Calculated properties

| Crystal | Space group | Method | Result |
|---|---|---|---|
| Al3Zn2NiHf3 | P-62m | r2SCAN meta-GGA | nearest neighbours (Ni–Al) 2.53 Å; nearest neighbours (Zn–Al) 2.54 Å; nearest neighbours (Hf–Ni) 2.67 Å |
| HgBaRb2F8 | P2/m | r2SCAN meta-GGA | nearest neighbours (Hg–F) 2.07 Å; nearest neighbours (Ba–F) 2.61 Å; nearest neighbours (Rb–F) 2.74 Å |
| SnGa3Ir4Ca2 | P-4m2 | r2SCAN meta-GGA | nearest neighbours (Ir–Ga) 2.48 Å; nearest neighbours (Ir–Sn) 2.58 Å; nearest neighbours (Ca–Ir) 3.17 Å |
| C8H18Cd2Cl4N2O6 | P21/c | r2SCAN+rVV10 | nearest neighbours (H–O) 0.98 Å; nearest neighbours (N–H) 1.05 Å; nearest neighbours (H–C) 1.09 Å; nearest neighbours (C–O) 1.25 Å; nearest neighbours (Cd–O) 2.28 Å; nearest neighbours (H–Cl) 2.46 Å |
| Ba2SbTe5 | I4mm | r2SCAN+rVV10 | nearest neighbours (Sb–Te) 2.96 Å; nearest neighbours (Ba–Te) 3.65 Å |
| Pb2TlNaCl6 | R3 | r2SCAN+rVV10 | nearest neighbours (Na–Cl) 2.81 Å; nearest neighbours (Pb–Cl) 2.84 Å; nearest neighbours (Tl–Cl) 3.10 Å |
| CoGa2Cl8 | C2/c | r2SCAN+U+rVV10 | nearest neighbours (Ga–Cl) 2.13 Å; nearest neighbours (Co–Cl) 2.44 Å |
| TaTiCa2N4 | P2/m | r2SCAN meta-GGA | nearest neighbours (Ta–N) 2.13 Å; nearest neighbours (Ti–N) 2.15 Å; nearest neighbours (Ca–N) 2.41 Å |
| Mg3Pd7P2 | Cmmm | r2SCAN meta-GGA | nearest neighbours (Pd–P) 2.23 Å; nearest neighbours (Mg–Pd) 2.76 Å |
| Ir6RhFe2 | P-1 | r2SCAN meta-GGA | nearest neighbours (Fe–Ir) 2.64 Å; nearest neighbours (Ir–Ir) 2.65 Å; nearest neighbours (Rh–Ir) 2.69 Å |
| In3PtMg12 | P4/mmm | r2SCAN meta-GGA | nearest neighbours (Mg–Mg) 2.88 Å; nearest neighbours (Mg–Pt) 2.88 Å; nearest neighbours (Mg–In) 3.11 Å |
| C10H10Br4 | P21/c | r2SCAN+rVV10 | nearest neighbours (C–H) 1.08 Å; nearest neighbours (C–C) 1.39 Å; nearest neighbours (C–Br) 1.99 Å |
| CdCuPr | P-62m | r2SCAN meta-GGA | nearest neighbours (Cu–Cd) 2.74 Å; nearest neighbours (Pr–Cu) 3.06 Å |
| GaRh5Ta2 | Pbam | r2SCAN meta-GGA | nearest neighbours (Rh–Ga) 2.56 Å; nearest neighbours (Ta–Rh) 2.66 Å |
| RhAgCaF6 | P42nm | r2SCAN meta-GGA | nearest neighbours (Rh–F) 1.99 Å; nearest neighbours (Ca–F) 2.26 Å; nearest neighbours (Ag–F) 2.34 Å |
| La5Al2Bi | I4/mcm | r2SCAN meta-GGA | nearest neighbours (Al–Al) 2.81 Å; nearest neighbours (La–Al) 3.26 Å; nearest neighbours (La–Bi) 3.48 Å |